Computed values

1. B2 AgSc (#221): PBEsol (remark: not checked against measurements) total Fermi surface area, summed over both spins 30.3 Å⁻², ⟨v_F⟩ 5.24 ×10⁵ m/s, N(E_F) 0.743 states/(eV atom)
2. reaction of adsorbed C6H6 with adsorbed O to form adsorbed cyclic CCHCHCHCHCH and adsorbed OH on Rh(211): harmonic transition-state theory on RPBE//rev-vdW-DF2 log10(k_f/s⁻¹) at 200 °C, per site at unit coverages -3.6, log10(k_f/s⁻¹) at 300 °C, per site at unit coverages -0.7, log10(k_f/s⁻¹) at 400 °C, per site at unit coverages 1.4, log₁₀(k_−1/s⁻¹), reverse step, per site with θ = 1 for each reacting adsorbate, T = 300 °C 2.8
3. gaseous SnI4, name: tin tetraiodide: ωB97M-V//ωB97X-D3(BJ) contribution of iodine 5p atomic orbitals to the molecular orbital holding the excess electron in the relaxed anion 63 %, contribution of tin 5s atomic orbitals to the molecular orbital holding the excess electron in the relaxed anion 33 %, √⟨r²⟩ of the excess-electron orbital at the anion's equilibrium structure 3.0 Å
4. gas-phase dissociation AsH(SiH3)⁺ (rearranged) → AsH + SiH3⁺: ωB97M-V//ωB97X-D3(BJ) (remark: not checked against measurements) reaction energy for dissociation at 0 K 2.56 eV
5. Au3Zr (#59), with the a axis shorter than b: PBEsol + Boltzmann transport (remark: the same calculation in r2SCAN missed its lab check) a-axis phonon-limited resistivity at 673 K 66.1 uOhm cm, phonon-limited electrical resistivity along b at 673 K 39.4 uOhm cm, electron-phonon resistivity at 673 K along [001] 90.5 uOhm cm, phonon-limited electrical resistivity at 673 K, averaged over directions 58.2 uOhm cm
6. RuO(OH)* → RuO* + OH* on Al-terminated RuAl(100): rev-vdW-DF2 (remark: this method missed its lab check) activation energy (E_a) relative to the adsorbed reactant state 0.55 eV
7. near-interface Si dangling bond backed by three N, Si3N4 on the polar faces of GaN, 5.1 Å into the amorphous Si3N4 from interface 2, the N face, (000-1), of GaN against Si3N4, total charge 0, reaction: Si-H + H′2 → Si-H′ + HH′: r2SCAN (remark: one path at one site in one model; a route with other bond changes is lower; not checked against measurements) forward reaction barrier 2.70 eV, barrier height for the reverse reaction 2.70 eV
8. bare Ru(0001), reaction Ru(PhEt)(Et-chd) → Ru(PhEt)* + Et-chd* (Ru(PhEt)(Et-chd) = (1-ethyl-1,4-cyclohexadiene)(ethylbenzene)ruthenium) at a full inhibitor layer of aniline (bound by aniline → C6H6N* + ½ H2; 1.9 per nm²), 1.57 nm² cell, gas at 10 Pa: transition-state theory on rev-vdW-DF2//r2SCAN+rVV10 (remark: not checked against measurements; a spectator ligand has slipped on or left its metal; an unconfirmed saddle; its electronic state is in doubt; the inhibitors move aside, over an unknown barrier; the product can fall back, so it assumes a further step that takes 1 s; with estimated vibrations) log10(net TOF / s⁻¹) at 150 °C, without competing reactions -16.6, log10(net TOF / s⁻¹) at 250 °C, without competing reactions -14.6, log10(net TOF / s⁻¹) at 350 °C, without competing reactions -14.6
9. tantalum (Ta) (#229), in biaxial tension in (111), equal strains in the plane, free along its normal: r2SCAN (remark: past the first instability in r2SCAN) dilatation (V − V_0)/V_0 at ε_biaxial = 20% 28.0 %, dilatation (V − V_0)/V_0 at ε_biaxial = 22% 31.7 %, dilatation (V − V_0)/V_0 at ε_biaxial = 24% 35.5 %, dilatation (V − V_0)/V_0 at ε_biaxial = 26% 39.5 %, dilatation (V − V_0)/V_0 at ε_biaxial = 28% 43.5 %, dilatation (V − V_0)/V_0 at ε_biaxial = 30% 47.5 %
10. sphalerite-type Al0.75Sc0.25N with Zn and Si occupying 8.33% and 8.33% of the cation sublattice, respectively, stress-free, one quasi-random Al28Sc12Si4Zn4N48 cell: LDA (remark: not checked against measurements) relative energy (wurtzite phase = 0) 88.8 meV per formula unit
11. gaseous TeEtCl, name: chloro(ethyl)tellurium: ωB97M-V without VV10//ωB97X-D3(BJ) (remark: not checked against measurements) static electronic polarizability (α_xx + α_yy + α_zz)/3 12.0 Å³
12. amorphous oxide with a metal composition of In:Ga:Zn = 2:1:1, O atom (bonded to 2 In, 1 Ga and 1 Zn; 3.37 Å from the defect) at an O vacancy (charge 0; the missing O was bonded to 4 In; nearest metals In at 1.9 Å, In at 2.2 Å, In at 2.6 Å, In at 2.7 Å and Zn at 3.2 Å): HSE06 on r2SCAN geometries (remark: such values missed their lab check; a learned potential made the glass) oxygen-17 quadrupolar coupling C_Q 2.87 MHz
13. the gas-phase reaction Ir(thd)(chd) + H2 → IrH(chd) + Hthd, chd: 1,3-cyclohexadiene, thd: 2,2,6,6-tetramethyl-3,5-heptanedionato: r2SCAN-D4//PBE0-D3(BJ) (remark: not checked against measurements; the saddle lies below the separated products; oxidative addition wasn't searched) H_TS − ΣH(separated reactants) at 298 K, one step 96.4 kJ/mol
14. intermediate in the aqueous cleavage of the Si-Si bond of Si(OH)3-SiH3 (a cluster model of silicon) by HF2⁻, 3 further explicit waters, etchant at 1 mol/L, associative path; at this point: adduct: B3LYP-D4/C-PCM interatomic distance r(Si-Si) for the bond to the departing group 2.353 Å, interatomic distance between Si and F in the new bond 1.782 Å, ∠(new ligand–central atom–leaving group) 86 degrees
15. amorphous oxide with a metal composition of In:Ga:Zn = 3:1:1, O atom (bonded to 4 In; 3.05 Å from the defect) at an O vacancy holding one H (charge +1; as H on metal; the missing O was bonded to 2 In and 1 Ga; nearest metals Ga at 1.6 Å, In at 2.2 Å, In at 2.6 Å, In at 3.2 Å and In at 3.6 Å): r2SCAN (remark: not checked against measurements; a learned potential made the glass; without the cell's charged background, about 0.2 eV higher per unit of positive charge; with the core hole its sign may differ) initial-state contribution to the O 1s binding energy shift from the average over O atoms in the defect-free film -0.25 eV, O 1s binding energy shift in the initial-state approximation, relative to the same atom without the defect 0.00 eV
16. monoclinic (P21/c) ZrO2 with Ti on 18.8% of the cation sites, stress-free, one quasi-random Zr26Ti6O64 cell: LDA average clamped static dielectric constant 22.1, lowest principal static dielectric constant at constant strain 17.3, median principal value of the static relative permittivity tensor, constant strain 23.2, largest eigenvalue of the static dielectric tensor at fixed strain 25.8
17. gaseous ReI4, name: rhenium tetraiodide: ωB97M-V without VV10//ωB97X-D3(BJ) (remark: not checked against measurements) static electronic polarizability (α_xx + α_yy + α_zz)/3 28.8 Å³
18. individual W ad-atom on W(110) whose topmost layer has one in four atoms replaced by In: transition-state theory on r2SCAN+rVV10 (remark: not checked against measurements; the adatom is metastable, as it's lower once it enters or rearranges the surface; the added element's arrangement is assumed) hop frequency per pathway in the easiest direction at 25 °C 5e-33 s⁻¹, hop frequency per pathway in the easiest direction at 100 °C 5.7e-24 s⁻¹, hop frequency per pathway in the easiest direction at 250 °C 1.2e-13 s⁻¹, hop frequency per pathway in the easiest direction at 400 °C 6.5e-08 s⁻¹
19. OH-terminated amorphous Al2O3 (7.2 OH nm⁻²), reaction [C2H5O]* + Mo(NtBu)2(NMe2)2 → NMe2* + [C2H5O]Mo(NtBu)2(NMe2) (Mo(NtBu)2(NMe2)2 = bis(tert-butylimido)bis(dimethylamido)molybdenum) at a full inhibitor layer of ethanol (bound by EtOH + OH* → C2H5O* + H2O; 5.4 per nm²), less one molecule per cell,, 1.11 nm² cell, gas at 10 Pa: transition-state theory on rev-vdW-DF2//r2SCAN+rVV10 (remark: not checked against measurements; from a constrained structure, not a true saddle; in the adsorbed product the ligand only bridges to the surface; one patch of a glass that a learned potential made; the constraint may raise the top; the slab has a lower form; with estimated vibrations) log10(k_rev/s⁻¹) at 250 °C 8.0
20. vacuum-separated HfO2 (110) slab containing 6 cation planes and constructed from the tetragonal structure (space group P42/nmc), indexed on a 3.6 × 3.6 × 5.2 Å cell, with 1 × (O replaced by 2 F) on each face per 26 Å² cell: r2SCAN+rVV10 (remark: not checked against measurements; it may have no barrier to the lower form; only metastable) surface energy γ (mean of both faces, relative to the crystal and free HF and H2O at 0 K) 0.55 J/m^2, energy above the monoclinic bulk (space group P21/c), with HF and H2O referenced to the free molecules at 0 K 275.9 meV per cation, ΔE above the lowest-energy configuration found for the same film 207 meV per cation, absolute vacuum-level difference between the two surfaces 0.13 eV
21. isolated neutral Cl–Pt atom pair, lowest electronic state found, spin-unrestricted: scalar-relativistic r2SCAN number of unpaired electrons (n_α − n_β) at r = 1.3 Å 1, number of unpaired electrons (n_α − n_β) at r = 1.4 Å 1, number of unpaired electrons (n_α − n_β) at r = 1.5 Å 1, number of unpaired electrons (n_α − n_β) at r = 1.6 Å 1, number of unpaired electrons (n_α − n_β) at r = 1.8 Å 1, number of unpaired electrons (n_α − n_β) at r = 2 Å 1
22. Si vacancy near the HfO2/Si(001) interface, 1.7 Å into the Si from interface 1, the upper (001) face of Si against HfO2, at a site bonded to 4 Si: HISS (remark: one site in one model; the carrier is trapped on other atoms nearby; not converged with the cell's size; the same calculation in HSE06 missed its lab check) thermodynamic charge-state transition energy (-1/-2) from the top of the silicon valence band 1.40 eV
23. CHCN adsorbed on Ni(111): rev-vdW-DF2 shortest C-Ni distance (adsorbate C, surface Ni) 1.93 Å, shortest N-Ni distance (adsorbate N, surface Ni) 1.96 Å, d(C–H) in the adsorbate 1.10 Å, r(C–C) within the adsorbate 1.40 Å, d(C–N) in the adsorbate 1.27 Å
24. 4H-SiC (P63mc), Co on Si's site, 4H polytype, charge 0, spin 1/2, on the hexagonal site of Si, about Cs symmetry, nucleus: Si with 4 C at 1.88 to 1.90 Å, 3.06 Å from the atom with the most spin, mean of 4 alike: r2SCAN on HSE06 geometries (remark: may be spin-contaminated) spin density integrated over the atom's Voronoi cell 0.002 electrons
25. TiN(100) + 5.6 F/nm² (adsorbed on the bare surface), 0.71 nm² cell: r2SCAN+rVV10 no. of broken back bonds (whole cell) 0.0
26. clean MgO(100), N atom (bonded to 2 C and Zr, and to Mg of the surface; one of 3 alike) of intact adsorbed Zr(NEtMe)4, coverage 0.71 per nm²: HSE06 ΔSCF on r2SCAN+rVV10 geometries (remark: not checked against measurements) N 1s binding energy minus that of N bonded to 2 C and Zr in gas-phase Zr(NEtMe)4 -0.37 eV
27. hydrogenated amorphous silicon carbon nitride (SiCN:H) with 39 at.% H (model composition Si36N22C28H54), reaction Si-CH3 + HBr → Si-Br + CH4 of one molecule with one Si-CH3 bond, at one 1.86 Å bond picked as typical, with the attacked Si bonded to 2 N and 2 C, and the leaving C to 3 H and 1 Si at angles of 110°, 111° and 112° to the bond: rev-vdW-DF2 on r2SCAN+rVV10 geometries (remark: the same calculation in r2SCAN+rVV10 missed its lab check on reaction energies; the glass is a bond-switching model) reaction energy (relative to the gas-phase molecule and pristine glass, by-product in the gas phase, negative if exothermic) -1.17 eV
28. amorphous-phase InGaZnO4, O atom (of a hydroxyl; neighbours Zn at 1.99 Å (which has 4 O), Zn at 2.04 Å (6 O), In at 2.15 Å (6 O); H at 1.007 Å; 1.01 Å from the defect) at interstitial H (charge +1; as a hydroxyl; nearest metals Zn at 2.3 Å, Zn at 2.3 Å, Zn at 2.6 Å, Zn at 2.6 Å and In at 2.8 Å), 1 eV broadening, energy scale calibrated to ZnO's measured peak: r2SCAN with half a core hole (remark: not checked against measurements; a learned potential made the glass) O K-edge XANES peak height (absolute cross section, peak 1 of 4) 0.75 Mb, oxygen K-edge photoabsorption cross section at peak 2 of 4 0.80 Mb, absolute height of the 3rd of 4 oxygen K-edge absorption peaks 1.54 Mb, cross section at the 4th of 4 maxima in the O K-edge XANES 0.63 Mb
29. amorphous oxide with a metal composition of In:Ga:Zn = 4:1:1, O atom (bonded to 2 In and 1 Ga; 3.81 Å from the defect) at interstitial H (charge +1; as a hydroxyl; nearest metals In at 2.4 Å, In at 2.6 Å, In at 2.7 Å, Zn at 2.7 Å and In at 3.1 Å): HSE06 on r2SCAN geometries (remark: such values missed their lab check; a learned potential made the glass; the sign means little, as η is near 1) oxygen-17 quadrupolar coupling C_Q -3.99 MHz
30. 2×1-reconstructed Si(001) with rebonded SB steps, otherwise H-terminated, reaction GeH3* + H* → GeH2* + H2(g) (elimination from an adsorbed fragment; the group's H leaves with the other site's H, and its Ge atom bonds to that site) at two neighbouring rebonded atoms at a step's foot (Si-GeH3 and Si-H), 4.73 nm² cell: rev-vdW-DF2//r2SCAN+rVV10 (remark: not checked against measurements) reaction energy to the separated products 0.94 eV, reaction energy, final state = products on the surface before desorption 0.87 eV, E_des of the gaseous product 0.07 eV
31. F/Al(111) with 14.5 F atoms nm⁻² adsorbed on the originally clean surface, 0.83 nm² cell: r2SCAN+rVV10 (remark: a rebuilt layer, which a real surface needn't reach; from a provisional projection) average ICOHP of the intact Al–Al back bonds before surface modification, for a lifted surface Al that binds 5 added F -2.21 eV, avg. ICOHP, intact back bonds to Al (modified surface, lifted surface Al bonded to 5 added F) -0.71 eV
32. the aqueous cleavage of the Si-H bond of SiH(SiH3)2-H (a cluster model of silicon) by F⁻, 3 further explicit waters, etchant at 1 mol/L, associative path: B3LYP-D4/C-PCM (remark: this method missed its lab check) Gibbs free energy rise ΔG (25 °C, between the two barrier-defining points of ωB97M-V) 125.7 kJ/mol